{"formula": "tetragonal Bi2 La1 Li1", "sg": "P4/nmm", "xc": "r²SCAN", "D_calc [g/cc]": 8.13, "formation energy with respect to competing phases [meV per atom]": -17, "cohesive energy [eV/atom]": 3.42, "DOS(EF) [per eV per atom]": 0.28}
{"formula": "Hf2InB", "sg": "P63/mmc", "xc": "r²SCAN", "E_form [eV/atom]": -0.51}
{"formula": "monoclinic Ca2 Ni3 O8", "sg": "C2/m", "xc": "r2SCAN+U+rVV10", "smallest splitting between the lowest and next conduction bands near the conduction band minimum [eV]": 0.19, "m*e along the lightest axis [mₑ]": 1.00, "electron effective mass in the heaviest direction [mₑ]": 14.39, "magnitude of the exchange splitting of the conduction band edge [eV]": 0.00, "energy separation to the next conduction band at the CBM [eV]": 0.39, "minimum energy spacing between the highest and second-highest valence bands near the band edge [eV]": 0.17}
{"formula": "Ge2Te3", "sg": "P-1", "xc": "r²SCAN", "atomic volume [A^3/atom]": 37.3}
{"formula": "tetragonal ordered Mg₀.₅Zn₀.₅Te", "sg": "P4̄m2", "case": "germanium substitutional on tellurium", "xc": "the study of a defect (r2SCAN+rVV10, against HSE06's band edges)", "E_f(defect) at EF = (EV + EC)/2 for the most favorable chemical potentials [eV]": 2.13}
{"formula": "Zr5Al3C", "sg": "P63/mcm", "xc": "r²SCAN", "incompressibility [GPa]": 108}
{"formula": "monoclinic indium niobate", "xc": "r2SCAN+rVV10", "electron effective mass [mₑ]": 1.69}
{"formula": "cubic Ag2 Al1 Li1", "sg": "Fm3̄m", "xc": "r2SCAN+rVV10", "calculated bandgap [eV]": 0.00}